Computed values

With optPBE-vdW, we obtain for W2TiMoSe8 in Pmm2 (remark: doubtful: the average over energy may be far from the value at the Fermi level itself, and can even change the other way) a density of electronic states g(E) within roughly 0.4 eV on either side of the Fermi level of 0.345 states/eV per atom.